First-principles data

Formula  Case  Method  Remark  Result
bare (100) face of TiN  reaction Ru(acac)2(CO)2 → C12H13O6Ru* + H* (by C-H scission, with the H going to the surface's N; Ru(acac)2(CO)2 = bis(acetylacetonato)dicarbonylruthenium) at a full inhibitor layer of bis(dimethylamino)dimethylsilane (bound by SiMe2(NMe2)2 → SiC4H12N* + C2H6N*; 1.1 per nm²), slab cell with a surface area of 1.78 nm²  r2SCAN+rVV10  -  Bader charge of the reacting Ti atom at the transition state 1.85 e; Bader charge of the reacting N atom at the transition state -1.72 e; Bader charge of the reacting C atom at the transition state -0.32 e; Bader charge of the reacting H atom at the transition state 0.34 e
bare C54-TiSi2(001)  reaction Ru(EtCp)(dmpd) → C14H19Ru* + H* (by C-H scission; Ru(EtCp)(dmpd) = (2,4-dimethylpentadienyl)(ethylcyclopentadienyl)ruthenium), 1.57 nm² cell  r2SCAN+rVV10  the slab has a lower form  Bader charge of the reacting Ti atom at the transition state 1.38 e; Bader charge of the reacting Si atom at the transition state -0.49 e; Bader charge of the reacting C atom at the transition state -0.43 e; Bader charge of the reacting H atom at the transition state -0.07 e